Simulation summary

Formula; System; Functional; Remark; Core-level Cu 2p3/2 binding energy (from the Fermi level, calibrated to one measured line) [eV]; Core-level Cu 2p3/2 binding-energy shift (relative to the substrate's own line) [eV]
adsorbate-free Cu(111); "surface Cu atom (bonded to 9 Cu, and to C of the adsorbate; level with the adsorbate-free surface's top heavy atom) beside the adsorbed product of the step C5H5* → C5H4* + H* (earlier: Cp is adsorbed alone), adsorbate coverage of 1.14 per nm²"; PBEsol ΔSCF on r2SCAN+rVV10 geometries; "its lab check passed, but had no case like this; the product may have lower forms"; 932.82; 0.01